[HSE06] AgCo(SeO3)2 (P21/c): theoretical minimum direct band gap = 2.11 eV, calculated density = 5.19 g/cm³, energy relative to competing phases = 60 meV/atom